WSe2, recoiling W atom, 2H polytype, bonded to 6 Se, 150-atom cell at 0 K, at r2SCAN+rVV10's lattice, kicked about 3° off the line of one of its bonds, towards that neighbour, 3° from pointing at a bonded neighbour, 131° from the c axis, on a line that passes 0.1 Å from the Se atom 2.5 Å ahead, one trajectory after a recoil of 17.2 eV / PBEsol on r²SCAN geometries (remark: not checked against measurements) / highest potential energy of any trajectory frame, referenced to the ideal crystal 14.23 eV
baddeleyite (zirconium(IV) oxide), carbon at the oxygen position (C_{O}), at the O site with 3 Zr neighbors (average distance 2.09 Å), spin moment 1 μB in the +3 charge state and 2 μB in the +2 charge state / DD-r²SCAN (remark: it has rearranged away from the named sites; one charge is never the lowest (negative U); the spin is unsure; the carrier changes its orbital on the way; one vibration describes it poorly; from an extrapolated curve; such barriers missed their lab check, and real ones can be far lower) / nonradiative electron capture barrier in the Marcus approximation, charge state +3 before capture 0.00 eV
amorphous indium zinc oxide with an atomic In:Zn ratio of 5:1, O atom (of a hydroxyl; neighbours Zn at 1.98 Å (which has 4 O), Zn at 2.12 Å (5 O), In at 2.21 Å (6 O); H at 1.026 Å; 1.03 Å from the defect) at interstitial H (charge +1; as a hydroxyl; nearest metals Zn at 2.5 Å, Zn at 2.5 Å, In at 2.7 Å, In at 2.7 Å and In at 2.8 Å), spectrum broadened by 1 eV, photon energies calibrated using the experimental ZnO peak / r²SCAN with a full core hole (remark: not checked against measurements; a learned potential made the glass) / O K-edge absorption cross section at the 1st of 2 peaks 0.92 Mb / O K-edge absorption cross section at the 2nd of 2 peaks 1.30 Mb
α-cristobalite SiO2(101) with 4.9 single silanols per nm², C atom (in C2H6O2Sb; bonded to 2 H, O and C) of the adsorbed product of the step O-Sb(OEt)2* + H2O → O-Sb(OH)(OEt)* + EtOH (earlier: Sb(OEt)3 binds at O-H and loses OEt as EtOH), coverage 0.61 per nm² / r²SCAN+rVV10 (remark: the product may have lower forms) / smallest bonded C–H distance 1.09 Å / max. C-H bond distance 1.10 Å / length of the C–O bond 1.44 Å / length of the C–C bond 1.51 Å / vertical position with respect to the top non-H surface atom prior to adsorption 2.2 Å
hexagonal elemental ruthenium in P6_3/mmc, O-P pair (interstitial O and P on Ru's site), 96-site supercell, pair separation 2.98 Å, 3 common host neighbors, O coordinated by 4 Ru / r2SCAN / displacement of P from the ideal lattice site 0.18 Å
clean (110) surface of molybdenum, surface Mo atom (bonded to 10 Mo, and to 2 C of the adsorbate; 0.1 Å above the adsorbate-free surface's top heavy atom; one of 3 alike) beside intact adsorbed NiCp2, coverage = 0.89/nm2 / r²SCAN ΔSCF on r²SCAN+rVV10 geometries (remark: its lab check passed, but had no case like this; partly dissociated, with a bond stretched by over 18%; at best metastable, as a reacted form is lower) / BE(Mo 3d5/2) relative to the Fermi edge with single-line experimental calibration 227.78 eV / XPS chemical shift of Mo 3d5/2 from the substrate component -0.11 eV / initial-state term of ΔEB(Mo 3d5/2) relative to the substrate line -0.04 eV / final-state (screening) contribution to the Mo 3d5/2 binding energy shift from the substrate line -0.07 eV
the reaction SiCl4* → SiCl3* + Cl* on Si-terminated PtSi(011) (axes b < a < c) precovered with 5.1 Cl per nm², 1.58 nm² cell / harmonic transition-state theory on optB88-vdW//rev-vdW-DF2 (remark: the same calculation in rev-vdW-DF2 missed its lab check on clean surfaces' barriers; the barrier may be too high, as the path starts above the reactants' lowest state; the layer rearranges into a higher form than its reference, and a lower one may exist) / log10 of the forward rate constant in s⁻¹ at 200 °C -7.4 / log10 of the forward rate constant in s⁻¹ at 300 °C -4.0 / log10 of the forward rate constant in s⁻¹ at 400 °C -1.6 / log10(reaction probability per collision from the gas) at 300 °C, site blocking by the layer ignored -16.8
amorphous indium gallium oxide with an atomic In:Ga ratio of 2:1, O atom (bonded to 3 In and 1 Ga; 3.32 Å from the defect) at an O vacancy with one H 2.6 Å away (charge -1; as H on metal; the missing O was bonded to 2 In and 1 Ga; the metals nearest to the vacant site are In at 1.4 Å, In at 1.9 Å, Ga at 2.2 Å, In at 3.4 Å and In at 3.4 Å) / r2SCAN (remark: such values missed their lab check; a learned potential made the glass; metals trap two of the electrons, and in HSE06 such forms are almost never as stable as charge +1) / NQCC C_Q for ¹⁷O -2.93 MHz / asymmetry parameter of the nuclear quadrupole interaction 0.23
aminated monoclinic HfO2(001), with 3.8 bridging NH2 and 3.8 bridging OH per nm², O atom (bonded to Mo; accepting an H bond from N; one of 2 alike) of intact adsorbed MoO2Cl2, coverage 0.95 per nm² / r²SCAN+rVV10 (remark: the surface is metastable, as it has a lower form) / length of the O–Mo bond 1.71 Å / accepted H-bond length (H···acceptor, N donor) 2.18 Å / vertical position with respect to the top non-H surface atom prior to adsorption 1.2 Å
orthorhombic titanium disilicide in Cmcm, free-standing 0.45 nm diameter [100] nanowire, 4 atoms per unit cell, composition TiSi3, T = 300 K, transport along the wire axis / r2SCAN (remark: not checked against measurements; partly reconstructed from the ideal cut; magnetic here, unlike the bulk, perhaps spuriously) / ballistic conductance at E − EF = -0.2 eV 0.838 G₀ / ballistic conductance at E − EF = -0.1 eV 1.19 G₀ / ballistic conductance at E − EF = +0.1 eV 1.89 G₀ / ballistic conductance at E − EF = +0.2 eV 2.26 G₀
a (001) superlattice of perovskite SrTiO3 and SrHfO3, 2 and 2 cation planes in turn, stress-free, space group Pmc21, pseudocubic axes a ≤ b / PBEsol (remark: not checked against measurements; omits the quantum motion that keeps real SrTiO3 non-polar) / average a-axis polar displacement of titanium atoms 0.131 Å / b component of the average Ti polar displacement 0.131 Å / mean Ti polar displacement along the c axis 0.000 Å
In-Sb bond breaking by HCl(aq) in InSb modeled as an In(OH)2(H2O)-SbH2 cluster, pathway with the new ligand coordinating to the metal first, 3 additional explicit waters, preformed etchant complex at 1 mol/L / ωB97M-V/SMD//B3LYP-D4 (remark: this method missed its lab check; the vibrations don't confirm a saddle; includes the metal's uptake of water; the metal may hold too few waters) / relative electronic energy of TS3 (In-Sb scission, separated reactants set to zero) -53.4 kJ mol⁻¹